Crystal & Symmetry & System & Functional & Remark & Result \\
\hline
CuAu3 & R-3m, no. 166 & (10-10) surface plane, 8.2 Å thick layer & WC & - & density of electronic states g(E) within roughly 0.2 eV on either side of the Fermi level 0.293 states/eV per atom \\
NiCoLaP2 & I-4m2, no. 119 & - & HSE12 & - & density of electronic states g(E) within roughly 0.2 eV on either side of the Fermi level 0.299 states/eV per atom; degree of spin polarisation around E_F 1.97 %; largest on-site spin moment 1.792 μB \\
Os2PuSi2 & I4/mmm, no. 139 & (100) surface plane, 6.1 Å thick layer & GGA-PBEsol & - & density of electronic states g(E) within roughly 0.2 eV on either side of the Fermi level 2.321 states/eV per atom; degree of spin polarisation around E_F 73.39 %; largest on-site spin moment 5.031 μB \\
IrTiGe & P-6m2, no. 187 & (11-20) surface plane, 6.4 Å thick layer & r2SCAN+SOC & - & density of electronic states g(E) within roughly 0.2 eV on either side of the Fermi level 0.742 states/eV per atom \\
Sn2InSb & I-42d, no. 122 & - & mBEEF & - & density of electronic states g(E) within roughly 0.2 eV on either side of the Fermi level 0.041 states/eV per atom \\
CuAl2-type In2Ag & - & (100) surface plane, 10.2 Å thick layer & BEEF-vdW & - & density of electronic states g(E) within roughly 0.2 eV on either side of the Fermi level 0.473 states/eV per atom \\
Ti2W & I4/mmm & (110) surface, 9.0 Å film & GGA-PBEsol & - & density of electronic states g(E) within roughly 0.2 eV on either side of the Fermi level 1.591 states/eV per atom \\
AlNi2Ti2 & P4/mbm, no. 127 & (101) surface plane, 9.6 Å thick layer & GGA-PBEsol & - & density of electronic states g(E) within roughly 0.2 eV on either side of the Fermi level 0.813 states/eV per atom \\
RhMnTe & F-43m, no. 216 & (110) surface plane, 6.4 Å thick layer & HSE & - & density of electronic states g(E) within roughly 0.2 eV on either side of the Fermi level 0.293 states/eV per atom; degree of spin polarisation around E_F 78.25 %; largest on-site spin moment 4.336 μB \\
Au2Pd3Ca & R-3m, no. 166 & (0001) surface plane, 21.0 Å thick layer & r²SCAN & - & density of electronic states g(E) within roughly 0.2 eV on either side of the Fermi level 0.453 states/eV per atom \\
LiBi & P4/mmm & (110) surface, 7.1 Å film & GGA-PBEsol & - & density of electronic states g(E) within roughly 0.2 eV on either side of the Fermi level 0.464 states/eV per atom \\
CuIrHfSc & F-43m, no. 216 & (110) surface plane, 4.5 Å thick layer & HSE & - & density of electronic states g(E) within roughly 0.2 eV on either side of the Fermi level 0.802 states/eV per atom \\
Ga3NiY3Si2 & P-62m, no. 189 & (10-10) surface plane, 11.8 Å thick layer & r2SCAN+rVV10 & - & density of electronic states g(E) within roughly 0.2 eV on either side of the Fermi level 0.297 states/eV per atom \\
AlNiTi2 & I4/mmm, no. 139 & (100) surface plane, 10.3 Å thick layer & GGA-PBEsol & - & density of electronic states g(E) within roughly 0.2 eV on either side of the Fermi level 1.069 states/eV per atom \\
Al3PdMg3Ge2 & P-62m, no. 189 & (10-10) surface plane, 5.8 Å thick layer & GGA-PBEsol & - & density of electronic states g(E) within roughly 0.2 eV on either side of the Fermi level 0.409 states/eV per atom \\
NiPt2 & I4/mmm, no. 139 & (100) surface plane, 4.1 Å thick layer & N12 & - & density of electronic states g(E) within roughly 0.2 eV on either side of the Fermi level 1.778 states/eV per atom; degree of spin polarisation around E_F -53.53 %; largest on-site spin moment 0.926 μB \\
FeMnLaSi2 & I-4m2, no. 119 & (100) surface plane, 4.0 Å thick layer & HSE & - & density of electronic states g(E) within roughly 0.2 eV on either side of the Fermi level 0.337 states/eV per atom; degree of spin polarisation around E_F 4.90 %; largest on-site spin moment 4.126 μB \\
Pt4Pd3 & Immm & (100) surface, 6.9 Å film & GGA-PBEsol & - & density of electronic states g(E) within roughly 0.2 eV on either side of the Fermi level 1.890 states/eV per atom \\
AgNiPt2 & R-3m, no. 166 & - & HISS & - & density of electronic states g(E) within roughly 0.2 eV on either side of the Fermi level 0.323 states/eV per atom; degree of spin polarisation around E_F -16.63 %; largest on-site spin moment 1.440 μB \\
Y4SiAs2Se & I-4m2, no. 119 & (100) surface plane, 11.5 Å thick layer & r²SCAN & - & density of electronic states g(E) within roughly 0.2 eV on either side of the Fermi level 0.113 states/eV per atom \\
Zn2AgPd8 & Immm, no. 71 & (001) surface plane, 11.9 Å thick layer & r²SCAN & - & density of electronic states g(E) within roughly 0.2 eV on either side of the Fermi level 0.866 states/eV per atom \\
Au3Pt & P4/mmm, no. 123 & (110) surface plane, 8.1 Å thick layer & GGA-PBEsol & - & density of electronic states g(E) within roughly 0.2 eV on either side of the Fermi level 0.448 states/eV per atom \\
MnCoCaGe2 & I-4m2, no. 119 & (100) surface plane, 7.9 Å thick layer & HSEsol & - & density of electronic states g(E) within roughly 0.2 eV on either side of the Fermi level 0.230 states/eV per atom; degree of spin polarisation around E_F 63.21 %; largest on-site spin moment 3.889 μB \\
Cu2Pt2Y & I4/mmm, no. 139 & (100) surface plane, 3.7 Å thick layer & r2SCAN+SOC & doubtful & density of electronic states g(E) within roughly 0.2 eV on either side of the Fermi level 0.537 states/eV per atom \\